Calculated properties

According to DFT-PBEsol, orthorhombic In₂SeMoO₈ [Cmmm] (remark: without LO-TO splitting) has a highest phonon wavenumber at q = 0 (without LO–TO splitting) of 781 cm-1.

At the DFT-PBEsol level, hexagonal Zr₄InB₂Se [P6̄m2] (remark: without LO-TO splitting) shows a highest phonon wavenumber at q = 0 (without LO–TO splitting) of 542 cm-1.

At the PET-OMAD-S (machine-learned potential) level, cubic Ta₂RuRh [Fm3̄m] (remark: without LO-TO splitting) shows a highest phonon wavenumber at q = 0 (without LO–TO splitting) of 154 cm-1.

At the DFT-r2SCAN level, rhombohedral GaAlNP [R3m] (remark: without LO-TO splitting) shows a highest phonon wavenumber at q = 0 (without LO–TO splitting) of 684 cm-1.

According to DFT-PBEsol, monoclinic Li₂AlGaI₈ [C2] (under uniaxial strain of -1.5% in the [001] direction) (remark: without LO-TO splitting) has a highest phonon wavenumber at q = 0 (without LO–TO splitting) of 338 cm-1.

According to DFT-PBEsol, CuPSe [Pnma] (remark: without LO-TO splitting) has a highest phonon wavenumber at q = 0 (without LO–TO splitting) of 416 cm-1.

At the rigid-ion Morse (force field) level, hexagonal titanium orthosilicate [P6₃mc] (remark: without LO-TO splitting) shows a highest phonon wavenumber at q = 0 (without LO–TO splitting) of 1058 cm-1.

According to PET-OMAD-S (machine-learned potential), hexagonal Sc₃Ag₂Zn₃ [P6̄2m] (remark: without LO-TO splitting) has a highest phonon wavenumber at q = 0 (without LO–TO splitting) of 237 cm-1.

According to DFT-PBEsol, triclinic SnPbGe₂Si₈ [P1] (biaxial ε_∥ = +2.4%, (010) plane) (remark: without LO-TO splitting) has a highest phonon wavenumber at q = 0 (without LO–TO splitting) of 471 cm-1.

According to PET-OMAD-S (machine-learned potential), ScGe [Cmcm] (remark: without LO-TO splitting) has a highest phonon wavenumber at q = 0 (without LO–TO splitting) of 268 cm-1.

According to HISS, triclinic AgGaCl₃Br [P1] (under uniaxial strain of +1% in the [100] direction) (remark: without LO-TO splitting) has a highest phonon wavenumber at q = 0 (without LO–TO splitting) of 374 cm-1.

According to DFT-r2SCAN, tetragonal SrCr₂C₂ [I4/mmm] (remark: without LO-TO splitting) has a highest phonon wavenumber at q = 0 (without LO–TO splitting) of 571 cm-1.

At the BLYP level, cubic PdTl₂Cl₆ [Fm3̄m] (remark: without LO-TO splitting) shows a highest phonon wavenumber at q = 0 (without LO–TO splitting) of 304 cm-1.

According to PET-MAD-S 1.6 (machine-learned potential), orthorhombic Rb₂AuI [Cmcm] (remark: without LO-TO splitting) has a highest phonon wavenumber at q = 0 (without LO–TO splitting) of 105 cm-1.

At the DFT-r2SCAN level, rhombohedral Al₄Sb₃As [R3̄m] (at 6 gigapascals) (remark: without LO-TO splitting) shows a highest phonon wavenumber at q = 0 (without LO–TO splitting) of 314 cm-1.

According to DFT-PBEsol, La2AgIn3 [P3m1] (remark: without LO-TO splitting) has a highest phonon wavenumber at q = 0 (without LO–TO splitting) of 157 cm-1.